{"formula": "InGaZnO4", "sg": "P2/m", "case": "Si on Ga's site next to a vacancy of In, Ga and Zn ordered in rows, charge -1, spin 1/2, on the In site with 6 O at a mean 2.19 Å, about C1 symmetry, nucleus: Zn with 5 O at 1.96 to 2.18 Å, 2.02 Å from the atom with the most spin", "xc": "HSE06", "⁶⁷Zn quadrupolar coupling constant C_Q [MHz]": 7.03, "electric field gradient asymmetry parameter": 0.44, "net unpaired spin inside the atomic Voronoi polyhedron [electrons]": 0.006, "spin-up minus spin-down s occupation in the atom's PAW sphere [electrons]": -0.005, "l = 1 component of the spin population in the atom's PAW sphere [electrons]": -0.004, "N_d↑ − N_d↓ in the atom's PAW sphere [electrons]": 0.014}
{"formula": "ZnO", "case": "O self-interstitial, charge +1, spin 1/2, about C1 symmetry, nucleus: Zn with 4 O at 1.92 to 2.10 Å, 2.1 Å from the atom with the most spin", "xc": "HSE06", "⁶⁷Zn quadrupolar coupling constant C_Q [MHz]": 42.5, "electric field gradient asymmetry parameter": 0.11, "net unpaired spin inside the atomic Voronoi polyhedron [electrons]": 0.014, "spin-up minus spin-down s occupation in the atom's PAW sphere [electrons]": -0.002, "l = 1 component of the spin population in the atom's PAW sphere [electrons]": 0.004, "N_d↑ − N_d↓ in the atom's PAW sphere [electrons]": 0.014}